- Ni4Cu3Zn (space group I4/mmm): r²SCAN+rVV10 (remark: doubtful) mean density of states in a window of roughly ±0.2 eV centred on EF 1.183 states/eV per atom
- Hf3ZrN3 (space group R3m), (11-20) surface, 4.8 Å film: PBEsol (remark: doubtful: the average over energy may be far from the value at the Fermi level itself, and can even change the other way) mean density of states in a window of roughly ±0.2 eV centred on EF 0.672 states/eV per atom
- ScV2B6 (space group P6/mmm): r2SCAN mean density of states in a window of roughly ±0.2 eV centred on EF 0.297 states/eV per atom
- (101) BaPt2Al2 surface (space group I4/mmm), 8.0 Å thick layer: PBEsol (remark: doubtful) mean density of states in a window of roughly ±0.2 eV centred on EF 0.662 states/eV per atom
- PdNiIn2Bi (space group P3m1): r²SCAN+rVV10 mean density of states in a window of roughly ±0.2 eV centred on EF 0.468 states/eV per atom
- (010) Zr2CoSi2 surface (space group C2/m), 5.8 Å thick layer: HSE06 mean density of states in a window of roughly ±0.2 eV centred on EF 0.533 states/eV per atom
- ZrVGe (space group I4/mmm): PBEsol+SOC mean density of states in a window of roughly ±0.2 eV centred on EF 0.579 states/eV per atom
- (001) Ti2Rh surface (space group I4/mmm), 9.7 Å thick layer: r2SCAN mean density of states in a window of roughly ±0.2 eV centred on EF 1.393 states/eV per atom
- iron monostannide, (10-11)-cut slab, approximately 8 Å thick: LDA mean density of states in a window of roughly ±0.2 eV centred on EF 1.106 states/eV per atom, spin polarisation near the Fermi level -31.97 %, largest local magnetic moment (spin contribution) 2.101 μ_B
- Sc3NiAl5 (space group P-62m): HSE06 mean density of states in a window of roughly ±0.2 eV centred on EF 0.256 states/eV per atom
- LaNi2Ga (space group P63/mmc): mBEEF mean density of states in a window of roughly ±0.2 eV centred on EF 0.682 states/eV per atom
- La2SbSe (space group R-3m), (11-20) surface, 6.6 Å film: PBEsol mean density of states in a window of roughly ±0.2 eV centred on EF 0.471 states/eV per atom
- (101) Ti2TaSi2 surface (space group P4/mbm), 9.0 Å thick layer: r2SCAN mean density of states in a window of roughly ±0.2 eV centred on EF 0.634 states/eV per atom
- Zr2AlSi2, (100) film, about 8 Å thick (on the ordered crystal's own axes), with In for the outermost Al: r2SCAN mean density of states in a window of roughly ±0.2 eV centred on EF 0.573 states/eV per atom
- NbPd2, (110)-cut slab, approximately 9 Å thick: r2SCAN mean density of states in a window of roughly ±0.2 eV centred on EF 0.707 states/eV per atom
- (100) Co2Pd2Ni5 surface (space group C2/m), 15.4 Å thick layer: PBEsol mean density of states in a window of roughly ±0.2 eV centred on EF 1.335 states/eV per atom, spin polarisation near the Fermi level -76.59 %, largest local magnetic moment (spin contribution) 2.102 μ_B
- (10-10) CoPt2Ni3 surface (space group P-3m1), 4.6 Å thick layer: r²SCAN+rVV10 mean density of states in a window of roughly ±0.2 eV centred on EF 0.985 states/eV per atom, spin polarisation near the Fermi level -64.16 %, largest local magnetic moment (spin contribution) 2.222 μ_B
- (110) Ta2Nb2Mn surface (space group I4/mmm), 8.9 Å thick layer: HSE06 mean density of states in a window of roughly ±0.2 eV centred on EF 0.801 states/eV per atom
- GeSeTe (space group P3m1), sheet, 3 layers: r²SCAN+rVV10 mean density of states in a window of roughly ±0.2 eV centred on EF 0.521 states/eV per atom
- (010) Ir3B2 surface (space group Fdd2), 9.0 Å thick layer: r2SCAN mean density of states in a window of roughly ±0.2 eV centred on EF 0.588 states/eV per atom
- BaLa8Ir4 (space group C2/m), (110) surface, 12.3 Å film: PBEsol mean density of states in a window of roughly ±0.2 eV centred on EF 0.884 states/eV per atom
- (11-20) SrPdSb surface (space group P-6m2), 9.1 Å thick layer: PBEsol mean density of states in a window of roughly ±0.2 eV centred on EF 0.707 states/eV per atom
- VSiSb (space group P4/nmm), (100) surface, 3.5 Å film: LDA (remark: doubtful: the run may have ended in a false, metastable or unconverged electronic or spin state) mean density of states in a window of roughly ±0.2 eV centred on EF 1.737 states/eV per atom, largest local magnetic moment (spin contribution) 0.000 μ_B
- (100) Cs2TcBr4I2 surface (space group I4/mmm), 11.7 Å thick layer: PBEsol mean density of states in a window of roughly ±0.2 eV centred on EF 1.431 states/eV per atom
- (10-10) Y3FeAl3Sn2 surface (space group P-62m), 18.6 Å thick layer: mBEEF mean density of states in a window of roughly ±0.2 eV centred on EF 0.422 states/eV per atom
- (100) YbMn2Ge2 surface (space group I4/mmm), 5.8 Å thick layer: r2SCAN (remark: 4f moments left out) mean density of states in a window of roughly ±0.2 eV centred on EF 0.515 states/eV per atom, spin polarisation near the Fermi level -9.14 %, largest local magnetic moment (spin contribution) 3.464 μ_B
- (100) BaAu2Ga2 surface (space group I4/mmm), 4.5 Å thick layer: PBEsol mean density of states in a window of roughly ±0.2 eV centred on EF 0.688 states/eV per atom
- (110) MgAgSn surface (space group I4/mmm), 6.8 Å thick layer: PBEsol mean density of states in a window of roughly ±0.2 eV centred on EF 0.437 states/eV per atom
- NiCu2Sn4 (space group R-3m): r²SCAN+rVV10 mean density of states in a window of roughly ±0.2 eV centred on EF 0.366 states/eV per atom
- MgLaAu2Zn2 (space group P-3m1), (11-20) surface, 8.9 Å film: AM05 mean density of states in a window of roughly ±0.2 eV centred on EF 0.583 states/eV per atom
- (101) Nb2Ir2In surface (space group P4/mbm), 9.6 Å thick layer: rev-vdW-DF2 mean density of states in a window of roughly ±0.2 eV centred on EF 0.753 states/eV per atom
- (110) YScIrZn surface (space group F-43m), 9.5 Å thick layer: r²SCAN+SOC mean density of states in a window of roughly ±0.2 eV centred on EF 0.757 states/eV per atom